At the SevenNet-0 (machine-learned potential) level, SiWO4 [Cmmm] shows a volume of 9.9 Å³/atom.
At the DFT (PBE) level, In4Ga2P5As [Pm] (+2% biaxial strain in the (100) plane, other dimensions held) shows a mean distance to the nearest neighbour of 2.516 Å, a shortest distance from In to its first shell of neighbours of 2.582 Å and a longest distance from In to its first shell of neighbours of 2.713 Å.
At the PBE+D3(BJ) level, AlB3N2P2 [P3m1] (at 1 GPa) shows a change in volume of -0.935 %.
According to DFT (PBE), SiGe [P3m1] (+1% uniaxial strain along [1-100], other dimensions held) has a computed smallest direct gap of 0.412 eV.